r²SCAN predicts that the scandium hydride ScH₃ (space group R3̄c) has a density of 1.74 g/cm³ and a cohesive energy of 3.01 eV/atom.